According to r²SCAN on HSE06 geometries, a Ta–Sc defect pair (Ta_{Hf}–Sc_{Hf}) in m-HfO₂ (charge -1, spin 1/2, about C1 symmetry, nucleus: Hf with 7 O at 2.04 to 2.24 Å, 3.42 Å from the atom with the most spin) (remark: hardly checked against measurements for such a metal; the isotropic part lacks core polarization) has an isotropic ¹⁷⁷Hf hyperfine coupling a of 19.6 MHz and an axial ¹⁷⁷Hf hyperfine coupling b (A∥ = a + 2b) of -0.29 MHz.